First-principles data

When a Ge vacancy near the HfO2/Ge(001) interface (4-fold Ge-coordinated site in Ge, 3.2 Å away from interface 1, where the upper Ge(001) face meets HfO2) is calculated with DFT-HSE06 (remark: one site in one model; one charge is only metastable; includes a wider rearrangement of the stack; an unsure charge correction; this method missed its lab check; includes rebonding), the vertical level above valence band of Ge (charge 0 to +1) is -0.28 eV, the relaxation energy after the vertical transition (charge 0 to +1) is 1.26 eV and the mass-weighted displacement ΔQ between the charge states (+1/0) is 24.2 amu^½ Å.